First-principles data

Formula; Symmetry; Theory; Result
NaAu2Sn; P63/mmc; DFT (r2SCAN); magnetic moment 0.00 μB per atom
orthorhombic NiFeVO4; Imma; DFT (r2SCAN); volume 10.2 Å³ per atom